{"formula": "amorphous HfO2 with 6.7 F per nm²", "case": "surface Hf atom (bonded to 3 O, 3 F and H, and to C and Zn of the adsorbate; 2.6 Å below the adsorbate-free surface's top heavy atom) beside intact adsorbed ZnEt2, coverage 0.84 per nm²", "xc": "r2SCAN on r2SCAN+rVV10 geometries", "remark": "one small patch, and a learned potential made the glass; the surface is metastable, as it has a lower form; a bond of the surface opens", "Bader effective charge of hafnium in the ground state [e]": 2.64, "Bader charge on core-ionised Hf, counting the hole's positive charge [e]": 2.75}
{"formula": "AuAl2 (purple plague)", "sg": "Fm-3m, No. 225", "case": "substitutional Hf on the Au site (HfAu)", "xc": "DFT (r2SCAN)", "q_Bader(Hf) [e]": 0.12, "magnetic moment on the Hf atom [Bohr magnetons]": 0, "Ω_rel [Å3]": 8.3, "minimum Hf-Al distance [angstrom]": 2.66}